1. RhIr5Ga6 in Cmmm: r2SCAN meta-GGA interband ε2 (0.5 eV) 24, interband ε2 (0.75 eV) 25, interband ε2 (1 eV) 27, interband ε2 (1.25 eV) 21, interband ε2 (1.5 eV) 20, interband ε2 (2 eV) 16